Computed values

According to PBEsol, the (100) facet of Nb-Pd compound NbPd7 (#139) (d_slab = 3.9 Å) has a vacuum work function of 5.03 eV.
At the LDA level, a (10-11) surface slab of Ir-Pd-Sn compound IrPd2Sn4 (film thickness ~11 Å, plane indexed on the ordered lattice, Pb replacing the outermost Sn atoms) shows a vacuum work function of 4.21 eV.
At the r²SCAN level, a (10-10) film of Zr6CuAs2 (about 13 Å thick (on the ordered crystal's own axes)) shows a vacuum work function of 3.72 eV.
According to r2SCAN+SOC, the (100) surface of Ag3Al (C2/m) (8.0 Å film) has a vacuum work function of 4.26 eV.
According to r²SCAN, the (101) facet of Pt-In compound PtIn4 (#125) (d_slab = 6.4 Å) has a vacuum work function of 4.19 eV.
According to r2SCAN+SOC, the (100) facet of Zr-Sn compound Zr2Sn (#62) (d_slab = 11.8 Å) has a vacuum work function of 3.59 eV.
According to PBEsol, the neutral point defect V(Mo) (site 1 of 2) in a sheet of molybdenum rhenium sulfide MoReS4 (calculated in a cell of 36 atoms) (remark: doubtful: a missing or small moment may come from starting with too little spin, or none) has a vacuum work function of 4.83 eV.
At the PBEsol+D3(BJ) level, the (100) surface of Ba4Bi2O (I4mm) (7.8 Å film) shows a vacuum work function of 1.80 eV.
At the PBEsol level, a (110) surface slab of La-Y-In compound LaY3In2 (~9 Å thick ({10-10} of the parent hexagonal lattice)) shows a vacuum work function of 3.52 eV.
At the r²SCAN level, a (101) surface slab of Y-Ni-Cu compound YNi2Cu4 (thickness: approx. 8 Å, indexing: ordered cell) shows a vacuum work function of 4.61 eV.
At the r²SCAN level, the (110) surface of Pt4NiCu5 (C2/m) (10.9 Å film) (remark: doubtful) shows a vacuum work function of 5.00 eV.
According to PBEsol, the (10-10) facet of Ca-Mg-Sc-Zn compound CaMgSc2Zn4 (#166) (d_slab = 5.4 Å) has a vacuum work function of 3.20 eV.
According to HSE06, a (10-10) surface slab of Au-Ga compound AuGa (around 10 angstroms thick, outermost gallium swapped out for silicon) has a vacuum work function of 4.74 eV.
At the WC level, the (110) facet of Ru-Rh-Al compound Ru2RhAl3 (#123) (d_slab = 8.4 Å) shows a vacuum work function of 4.70 eV.
According to r2SCAN+rVV10, the point defect Sc(Zr) (next to 3 S and 3 Se) in a sheet of Zr2TiS3Se3 (1/6 substitution) (remark: doubtful) has a vacuum work function of 6.45 eV.
According to PBEsol, the (010) facet of titanium tungsten carbide Ti2W2C3 (#12) (d_slab = 7.6 Å) has a vacuum work function of 3.79 eV.
At the LDA level, the (110) facet of W-Co-Al compound WCo2Al (#123) (d_slab = 7.6 Å) shows a vacuum work function of 4.99 eV.
According to WC, the (0001) facet of Pd-Sn compound Pd2Sn3 (#194) (d_slab = 19.5 Å) has a vacuum work function of 4.08 eV.
At the MVS level, a (001) film of Sr3AgIn (about 11 Å thick ({110} on the underlying tetragonal axes)) shows a vacuum work function of 2.97 eV.
According to r²SCAN, the (100) surface of TaNb7 (I4/mmm) (6.9 Å film) has a vacuum work function of 4.69 eV.
According to WC, the (001) surface of Ta4In (I4/m) (6.9 Å film) has a vacuum work function of 3.80 eV.
According to AM05, the (100) facet of Ga4NPAs2 (#121) (d_slab = 8.0 Å) has a vacuum work function of 4.34 eV.
According to PBEsol, the (101) facet of Sc-Ru-Zn compound Sc2RuZn2 (#139) (d_slab = 12.6 Å) has a vacuum work function of 3.12 eV.
At the TM level, the (11-20) facet of Bi2AsS (#166) (d_slab = 8.0 Å) shows a vacuum work function of 3.98 eV.
At the r²SCAN level, the (001) facet of Fe-Co-Al compound Fe5Co6Al (#71) (d_slab = 17.9 Å) shows a vacuum work function of 4.97 eV.
At the WC level, the (11-20) surface of TiTa2Ru4Al (R-3m) (10.9 Å film) shows a vacuum work function of 4.39 eV.
At the PBEsol level, the (0001) facet of Pd-Au compound PdAu3 (#194) (d_slab = 9.4 Å) (remark: doubtful) shows a vacuum work function of 5.37 eV.
At the r²SCAN level, the (001) surface of Ta2RuPt (C2/m) (9.7 Å film) shows a vacuum work function of 4.31 eV.
According to r²SCAN, the (110) surface of TiRu2Pt2Al3 (P4mm) (4.4 Å film) has a vacuum work function of 4.70 eV.
At the PBEsol level, the (110) facet of Mg-Ni-Ag compound Mg2NiAg (#225) (d_slab = 6.7 Å) shows a vacuum work function of 4.08 eV.
According to HSE06, the (001) facet of zirconium rhodium antimonide ZrRh8Sb2 (#71) (d_slab = 12.1 Å) has a vacuum work function of 4.91 eV.
At the HSE06 level, a (10-10) surface slab of Ti-Cu compound TiCu2 (thickness ≈ 7 Å) shows a vacuum work function of 4.79 eV.